Simulation summary

| Crystal | Space group | System | experiment | Theory | Remark | Result |
|---|---|---|---|---|---|---|
| monazite-type LaAsO4 | P21/c | (011) surface | - | band alignment in G0W0 (on r2SCAN's bands) | - | ionization energy (G0W0) 9.08 eV; E_vac − E_CBM (G0W0, most stable face) 1.73 eV |
| Ca₃MgO₄ | Pm3̄m | - | - | HSE06 | - | calculated minimum vertical gap between the valence and conduction bands 5.02 eV; density ρ 3.37 g cm⁻³; formation energy with respect to competing phases 113 meV per atom |
| Cd₃In₂Se₆ | P3m1 | - | - | r2SCAN+rVV10 | - | bulk modulus B 52 GPa |
| ErPdGa | Pnma | (101) facet | - | RPBE | on (101), next to Er | ΔE‡(O₂* dissociation, RPBE) 0.002 eV |
| GaAlSb₂ | I4̄2d | - | - | HSE06 | - | calculated minimum vertical gap between the valence and conduction bands 1.58 eV; calculated band gap including spin-orbit coupling 1.19 eV |
| MgCdSn₂P₄ | I4̄ | - | - | HSE06 | - | calculated minimum vertical gap between the valence and conduction bands 1.69 eV; calculated band gap including spin-orbit coupling 1.67 eV; density ρ 4.10 g cm⁻³; formation energy with respect to competing phases -1 meV per atom |
| zinc-blende InAs | F-43m | (311) surface | InAs (F-43m): surface energy 0.43 J/m² (single crystal, (110) face, indentation) | r²SCAN | - | γ_surf 0.73 J/m2 |
| RbTiSe₂ | C2/c | - | - | r2SCAN+rVV10 | - | formation energy from the elements -1.42 eV per atom |
| La5Tl2Bi2 | Cmce | - | - | r²SCAN | - | calculated band-gap energy 0.00 eV |
| V₂B₃ | Cmcm | single ruthenium impurity atom | - | r²SCAN | - | enthalpy of solution of Ru substituting for V -0.06 eV; ΔH_sol(Ru on V site) at saturation 0.26 eV; volume change per Ru atom substituting for V 1.3 Å^3 |
| BaCa₃Ti₄O₁₂ | P4/mmm | - | - | r²SCAN | - | density ρ 4.52 g cm⁻³; formation energy with respect to competing phases 55 meV per atom; atomisation energy per atom 6.44 eV per atom |
| alpha-Bi₂O₃ | P2₁/c | (010) facet | - | r2SCAN+rVV10 | - | electron affinity χ from a semilocal functional 2.45 eV; ionisation energy I at the semilocal level 5.16 eV |
| Ti₉C₂N₄ | P3̄c1 | single germanium impurity atom | - | r²SCAN | - | enthalpy of solution of Ge substituting for C 1.22 eV; ΔH_sol(Ge on C site) at saturation 2.79 eV; volume change per Ge atom substituting for C 14.5 Å^3 |
| C14 YMg₂ | P6₃/mmc | (101̄0) facet | - | RPBE | - | H adsorption energy (RPBE) -0.758 eV; E_ads of CO (RPBE) -1.88 eV; E_ads(H) − E_ads(CO) (RPBE) 1.12 eV |
| La₄Ti₃O₁₂ | R3̄ | - | - | PBEsol | - | formation energy from the elements -3.43 eV per atom |
| Ca₂Si₅N₈ | Cc | - | - | an estimate of Ce³⁺'s light (r2SCAN+U ΔSCF and a learned potential's force constants) | - | estimated Ce³⁺ Stokes shift 0.42 eV; estimated PL linewidth of each Ce(III) doublet component at T = 300 K 261 meV |